AlIn2P2As (P3m1), using the In2AlP2Sb cell parameters
functional: DFT-PBE
mean nearest-neighbour (NN) spacing: 2.561 Å
average distance from the As site to its 4 nearest neighbors: 2.685 Å

InGaZnO4 (IGZO) (R3m), (0001) plane strained biaxially by +2%, remaining dimensions unchanged
functional: DFT-PBEsol
mean nearest-neighbour (NN) spacing: 2.007 Å
d_min(O–first shell): 1.952 Å
longest O bond length in the first coordination shell: 2.224 Å